r²SCAN+rVV10 gives the reaction F(g) → F(surface) on F/Ge(100), coverage 4.7 F nm⁻², adsorbed on the clean p(2×2) buckled-dimer reconstruction (lateral cell area of 1.28 nm²) (remark: this method missed its lab check on metals) an average ΔE of reaction over the coverage range from zero to the present coverage of -4.63 eV.

transition-state theory on rev-vdW-DF2//r²SCAN+rVV10 predicts that the reaction Hf(NMe2)4 → C8H23HfN4* + H* (by C-H scission; Hf(NMe2)4 = tetrakis(dimethylamido)hafnium) at a full inhibitor layer of benzotriazole (bound by benzotriazole → C6H4N3* + ½ H2; 4.7 per nm²) on pristine Cu(111) (1.48 nm² supercell, gas pressure 10 Pa) (remark: not checked against measurements; a surface atom is drawn up, over an unknown barrier; from a constrained structure, not a true saddle; with estimated vibrations) has a log10 of the forward rate constant from the adsorbed state (s⁻¹) at 250 °C of -25.6.

transition-state theory on RPBE//r²SCAN+rVV10 gives the etch step Cl2(g) → Cl (on 1 Mg) + Cl (on 1 O) (Cl2 breaking its Cl-Cl bond) on bare (100) surface of MgO (periodic slab with a lateral area of 1.41 nm²) (remark: not checked against measurements; a lower path may exist) a log10 of the elementary-step rate per free surface site in s⁻¹ from the gas at p = 1 Torr and T = 250 °C of -5.7, a log10 of the elementary-step rate per free surface site in s⁻¹ from the gas at p = 1 Torr and T = 600 °C of -2.3, a log10 of the rate constant in s⁻¹ for reaction from the adsorbed state at 25 °C of -6.0, a log10 of the rate constant in s⁻¹ for reaction from the adsorbed state at 250 °C of 1.9 and a log10 of the rate constant in s⁻¹ for reaction from the adsorbed state at 600 °C of 6.1.

harmonic transition-state theory on optB88-vdW//rev-vdW-DF2 predicts that the reaction Mo(N(CH3)2)4* + H* → Mo(N(CH3)2)3* + HN(CH3)2* on Mo(321) (remark: the same calculation in rev-vdW-DF2 missed its lab check on barriers; the barrier may be far too high, as the path may not begin at the reactant's lowest pose; only an estimate, as no saddle converged; further bonds break past the saddle) has a log10 of the forward rate constant in site⁻¹ s⁻¹ at 200 °C and unit coverages of 3.5, a log10 of the forward rate constant in site⁻¹ s⁻¹ at 300 °C and unit coverages of 5.1, a log10 of the forward rate constant in site⁻¹ s⁻¹ at 400 °C and unit coverages of 6.2 and a log10 of the reverse rate coefficient in s⁻¹ per surface site at 300 °C, for unit coverages of the reacting species of -3.1.

harmonic transition-state theory on r²SCAN+rVV10//rev-vdW-DF2 predicts that the reaction W((CH3)3CN)* + O* → W(CH3C(CH2)(CH3)N)* + OH* on W(110) (remark: the same calculation in rev-vdW-DF2 missed its lab check on barriers; a bond is so stretched that an adsorbate may be little more than its pieces; a ligand is bound by another atom than usual; the barrier may be far too high, as the path may not begin at the reactant's lowest pose) has a log10 of the forward rate constant in site⁻¹ s⁻¹ at 200 °C and unit coverages of -9.5, a log10 of the forward rate constant in site⁻¹ s⁻¹ at 300 °C and unit coverages of -5.6 and a log10 of the forward rate constant in site⁻¹ s⁻¹ at 400 °C and unit coverages of -2.9.

rev-vdW-DF2//PBE0-D3(BJ) gives the gas-phase reaction Nb(CH3)3Cl2 → Nb(CH3)2Cl2 + CH3 (remark: not checked against measurements) a ΔHr(T = 298 K) of 213.6 kJ mol⁻¹.

B2GP-PLYP-D3(BJ)//ωB97X-D3(BJ) gives gaseous Rh(allyl)2 (name: bis(allyl)rhodium) (remark: not checked against measurements) a vertical ionization energy of 7.38 eV, an adiabatic ionisation potential (AIP) of 6.09 eV, a vertical electron affinity of 1.43 eV, an AEA of 1.72 eV and a vertical detachment energy of the anion of 1.84 eV.

HSE06 on r²SCAN+rVV10 geometries gives polar orthorhombic (Pca21) HfO₂ with Mg on 3.12% of the cation sites and compensating vacancies on 1.56% of the O sites ((111)-oriented film at -3% epitaxial strain, biaxial, one Hf₃₁MgO₆₃ special quasirandom structure, uniform switching in which polar layers become spacers and vice versa) a theoretical electronic band gap (at the transition state) of 5.62 eV.